crystal  symmetry  case  functional  calculated band-gap energy [eV]  observed
NbMo2  P4/mmm  -  HSE  0.00  -
CuNiO₂  C2/m  (001) plane strained biaxially by -0.5%  LDA  0.00  CuNiO2 (phase not stated): band gap 2.4 eV (sol-gel film on p-Si)
AuRhS₂  R3̄m  -  GW (G₀W₀@r²SCAN)  1.58  -
CuGaTeS  Cc  -  HSE  1.64  -
Sr3La4O9  R3  -  HSE  4.59  -
ScRhTe  F-43m  -  MS2  0.56  -
TiRh₄Zn₂Mg  P4/mmm  at the lattice parameters of TiRh₄Zn₂Al  HSE  0.00  -
Ga3AlAs3Sb  R3m  +3.6% shear strain between [0001] and [1-100]  GAM  0.00  -